Compound	Case	Method	Remark	Energy of reaction for ligand uptake [eV]
fluorinated monoclinic HfO2(-111), with 18.3 F per nm²	reaction Hf* + F* + HCOOH(g) → Hf(HCOO)* + HF(g) at a top Hf atom (originally bonded to 6 F; already out on the surface, 6.3 Å from its lattice site), in a rebuilt form of the surface, 1.31 nm² cell	RPBE//r2SCAN+rVV10	not checked against measurements; includes a rearrangement of the surface; the surface has many rebuilt forms, and lower ones may exist; the surface is metastable, as it has a lower form	1.46